Relaxed structures from a DFT study of Gd on Si's site in SiC (P63mc)

They can include metastable forms and reference structures, such as a clean host or a free molecule. Learned potentials proposed many of the starting structures, and made any amorphous part.

A periodic cell (C48GdSi47, charge +1), relaxed in HSE06 with forces of up to 0.13 eV/Å left:
96
Lattice="0 0 10.0772 9.2335 5.3309 0 0 10.6619 0" pbc="T T T"
Si 1.581 2.68 0.011
Si 0.01 5.319 0.008
Si 3.08 5.315 0.02
Si 6.045 5.326 0.033
Si 1.627 7.919 0.035
Si 4.614 8.007 0.008
Si 7.674 8.107 0.035
Si 3.114 10.686 0.011
Si 6.146 10.667 0.019
Si 7.64 13.228 0.033
Si 4.618 13.325 0.01
C 1.544 2.667 1.902
C 0.007 5.331 1.889
C 3.082 5.33 1.898
C 6.158 5.331 1.902
C 1.552 7.997 1.906
C 4.623 7.998 1.889
C 7.704 8.003 1.905
C 3.084 10.661 1.901
C 6.16 10.661 1.898
C 4.622 13.327 1.892
C 7.699 13.324 1.902
C 0.006 10.662 2.106
Si 1.542 4.439 2.529
Si 4.611 4.434 2.531
Si 0.009 7.102 2.527
Si 3.092 7.104 2.532
Si 6.158 7.114 2.526
Si 4.618 9.774 2.529
Si 7.7 9.784 2.532
Si 3.078 12.436 2.53
Si 6.148 12.434 2.531
Si 0.013 1.774 2.568
Si 1.546 9.782 2.568
Si 7.701 15.105 2.575
C 1.539 4.448 4.417
C 4.607 4.433 4.413
C 0.005 7.11 4.417
C 3.094 7.1 4.414
C 6.162 7.106 4.416
C 4.624 9.766 4.417
C 7.697 9.787 4.414
C 3.077 12.436 4.424
C 6.145 12.431 4.413
C 0.002 1.796 4.465
C 1.559 9.761 4.465
C 7.676 15.091 4.462
Si 1.546 2.678 5.048
Si 0.004 5.334 5.041
Si 3.078 5.327 5.038
Si 6.135 5.324 5.028
Si 1.561 7.982 5.03
Si 4.624 7.995 5.04
Si 7.695 8.018 5.029
Si 0.002 10.66 5.048
Si 3.095 10.658 5.048
Si 6.154 10.659 5.038
Si 4.613 13.322 5.043
Si 7.681 13.308 5.029
C 1.546 2.681 6.925
C 0.002 5.329 6.932
C 3.078 5.326 6.924
C 6.123 5.323 6.906
C 1.566 7.972 6.906
C 4.619 7.994 6.931
C 7.689 8.027 6.906
C 3.098 10.656 6.925
C 6.154 10.66 6.924
C 4.619 13.325 6.934
C 7.674 13.298 6.906
C 9.222 15.984 7.021
Si 7.619 6.265 7.468
Si 0.004 8.792 7.468
Si 6.157 14.213 7.546
Si 0.008 3.554 7.556
Si 3.087 3.558 7.565
Si 1.548 6.202 7.553
Si 4.599 6.221 7.554
Si 3.085 8.887 7.556
Si 6.148 8.897 7.553
Si 7.69 11.529 7.554
Si 1.601 11.583 7.561
Si 4.628 11.551 7.565
C 7.296 6.478 9.318
C 0.029 8.406 9.318
C 1.742 11.665 9.391
C 0.014 3.549 9.457
C 3.112 3.579 9.459
C 1.559 6.173 9.45
C 4.566 6.236 9.452
C 3.083 8.895 9.457
C 6.128 8.921 9.451
C 7.687 11.492 9.453
C 4.658 11.563 9.46
C 6.188 14.231 9.451
Gd 9.086 15.904 9.909

A periodic cell (C48GdSi47, charge +1), relaxed in DD-RSH-CAM with forces of up to 0.11 eV/Å left:
96
Lattice="0 0 10.0772 9.2335 5.3309 0 0 10.6619 0" pbc="T T T"
Si 1.581 2.681 0.011
Si 0.01 5.318 0.008
Si 3.08 5.315 0.019
Si 6.044 5.327 0.033
Si 1.627 7.918 0.034
Si 4.614 8.007 0.008
Si 7.673 8.108 0.034
Si 3.115 10.686 0.01
Si 6.146 10.667 0.019
Si 7.639 13.227 0.033
Si 4.618 13.325 0.01
C 1.544 2.667 1.901
C 0.007 5.331 1.889
C 3.082 5.33 1.898
C 6.158 5.331 1.902
C 1.551 7.997 1.906
C 4.623 7.998 1.889
C 7.704 8.002 1.905
C 3.084 10.661 1.901
C 6.16 10.661 1.898
C 4.622 13.327 1.892
C 7.699 13.325 1.902
C 0.007 10.663 2.112
Si 1.542 4.439 2.529
Si 4.611 4.434 2.531
Si 0.009 7.102 2.527
Si 3.092 7.104 2.532
Si 6.158 7.114 2.526
Si 4.618 9.774 2.529
Si 7.7 9.784 2.532
Si 3.078 12.436 2.53
Si 6.147 12.434 2.531
Si 0.013 1.775 2.569
Si 1.547 9.782 2.569
Si 7.7 15.105 2.576
C 1.539 4.449 4.417
C 4.607 4.433 4.413
C 0.005 7.11 4.417
C 3.094 7.099 4.414
C 6.162 7.106 4.417
C 4.625 9.766 4.417
C 7.697 9.787 4.414
C 3.077 12.435 4.424
C 6.145 12.431 4.413
C 0.001 1.797 4.466
C 1.56 9.76 4.466
C 7.675 15.09 4.463
Si 1.546 2.678 5.048
Si 0.004 5.334 5.041
Si 3.078 5.327 5.038
Si 6.134 5.324 5.028
Si 1.561 7.981 5.03
Si 4.624 7.994 5.04
Si 7.695 8.019 5.03
Si 0.002 10.66 5.046
Si 3.095 10.657 5.048
Si 6.155 10.659 5.038
Si 4.613 13.322 5.043
Si 7.68 13.308 5.029
C 1.546 2.682 6.925
C 0.002 5.329 6.932
C 3.079 5.326 6.923
C 6.123 5.322 6.906
C 1.566 7.971 6.906
C 4.619 7.994 6.932
C 7.689 8.027 6.906
C 3.098 10.656 6.925
C 6.154 10.66 6.924
C 4.618 13.325 6.934
C 7.674 13.298 6.906
C 9.223 15.984 7.02
Si 7.62 6.265 7.467
Si 0.005 8.793 7.467
Si 6.157 14.213 7.546
Si 0.008 3.554 7.556
Si 3.087 3.558 7.565
Si 1.548 6.202 7.553
Si 4.599 6.221 7.554
Si 3.085 8.887 7.556
Si 6.148 8.897 7.553
Si 7.69 11.529 7.554
Si 1.601 11.583 7.56
Si 4.628 11.551 7.565
C 7.293 6.48 9.316
C 0.029 8.403 9.316
C 1.745 11.667 9.389
C 0.014 3.548 9.457
C 3.113 3.579 9.46
C 1.559 6.172 9.451
C 4.565 6.237 9.453
C 3.083 8.895 9.457
C 6.127 8.922 9.451
C 7.687 11.491 9.453
C 4.658 11.563 9.46
C 6.188 14.231 9.451
Gd 9.085 15.904 9.912
